1. rhombohedral Sn2WSiO8 (No. 160), at 0.5 GPa: DFT-r2SCAN electron effective mass 0.71 m0
2. rhombohedral CuNbO3 (No. 161): DFT-r2SCAN electron effective mass 0.94 m0
3. rhombohedral Hf2ZrGeO8 (No. 160): r2SCAN+D3(BJ)-ATM (remark: doubtful) electron effective mass 1.68 m0
4. tetragonal Cs2Sr2Cl3I3 (No. 115): DFT-PBEsol electron effective mass 0.35 m0
5. LiAlO2 (P41212), +1% biaxial strain in the (001) plane: DFT-PBE electron effective mass 0.47 m0
6. Ca2PI (R-3m), +2.4% uniaxial strain along [11-20]: PBE+D3 (remark: doubtful) electron effective mass 0.46 m0
7. orthorhombic Pb2ZrTiO6 (No. 25), +1.5% strain applied along the [100] axis: optB86b-vdW (remark: doubtful) electron effective mass 1.04 m0
8. rhombohedral YSc2In2N5 (No. 160): DFT (LDA) electron effective mass 0.34 m0
9. CdSnO2 (P4/nmm), at 1.5 GPa: rVV10 electron effective mass 0.60 m0
10. orthorhombic Ba2GaVO6 (No. 25): DFT-r2SCAN (remark: doubtful) electron effective mass 1.09 m0
11. trigonal ordered Ge0.25Si0.75C (No. 156), at 10 GPa: DFT-PBE electron effective mass 0.50 m0
12. hexagonal Tl3Cl2Br (No. 187): DFT-PBE electron effective mass 0.30 m0